Simulation summary

[r2SCAN+rVV10] biaxially strained (+3.0%) clean Si(001)-(2×1), neutral Ge atom on Si's site, slab model with a 2.51 nm² lateral cell: mean length of the Ge atom's bonds to the host (in the sixth atomic layer) = 2.42 Å, mean length of the Ge atom's bonds to the host (in the ninth atomic layer) = 2.42 Å